Zn<sub>4</sub>RhTi<sub>5</sub> (No. 123)
functional: DFT-r2SCAN
d(log moment)/d(log volume): 21.1
incompressibility K: 131 GPa

NiFe<sub>3</sub> (No. 225)
functional: DFT-r2SCAN
d(log moment)/d(log volume): 0.40
incompressibility K: 188 GPa

MgMnInS4 (Imma)
functional: DFT-r2SCAN
d(log moment)/d(log volume): 0.38
incompressibility K: 72.7 GPa

hexagonal GaPtMn (No. 194)
functional: DFT-r2SCAN
d(log moment)/d(log volume): 0.35
incompressibility K: 146 GPa

Sr<sub>5</sub>Ba<sub>3</sub> (No. 65)
functional: DFT-r2SCAN
d(log moment)/d(log volume): 0.71
incompressibility K: 10.3 GPa

TaCo2Ni (R-3m)
functional: DFT-r2SCAN
d(log moment)/d(log volume): 2.74
incompressibility K: 246 GPa

Fe<sub>12</sub>NdB<sub>6</sub> (No. 166)
functional: DFT-r2SCAN
remark: 4f moments left out
d(log moment)/d(log volume): 1.14
incompressibility K: 167 GPa

Ni<sub>9</sub>CrTi<sub>2</sub> (No. 123)
functional: DFT-r2SCAN
d(log moment)/d(log volume): 1.79
incompressibility K: 205 GPa